Simulation summary

1. densified amorphous SiO2, one H2O molecule, at one cell's bottleneck, in a ring of 10 Si and 10 O atoms, centred 1.91 Å from the nearest atom of the undisturbed glass, closest contact H to O 1.69 Å: transition-state theory on r²SCAN+rVV10 (remark: not checked against measurements; the glass is a bond-switching model; may hold only below about 10^5 Pa; uncertain by an order of magnitude or more; a real film may be far more permeable) log10 P at 25 °C for that cell (dilute-gas permeability P in mol/(m·s·Pa)) -26.1
2. porous organosilicate glass (SiCOH) with a CH3:Si ratio of 2:3 (Si₂₇C₁₈O₄₅H₅₄ model), one NH3 molecule, bottleneck of one cell, d(center–nearest atom) = 2.69 Å in the unperturbed host, guest–host d_min = 2.36 Å for H···O: transition-state theory on r²SCAN+rVV10 (remark: not checked against measurements; the glass is a bond-switching model; the top is approximate, as no saddle converged; uncertain by an order of magnitude or more; a real film may be far more permeable) log10 P at 25 °C for that cell (dilute-gas permeability P in mol/(m·s·Pa)) -9.9, log10 P at 200 °C for that cell (dilute-gas permeability P in mol/(m·s·Pa)) -11.2, log10 P at 400 °C for that cell (dilute-gas permeability P in mol/(m·s·Pa)) -11.7